| formula | system | theory | migration barrier [eV] |
|---|---|---|---|
| tetragonal Mg2TiO4 | O vacancy hopping, ion charge: -2, path: the easiest | r²SCAN on a learned potential's paths | 0.72 |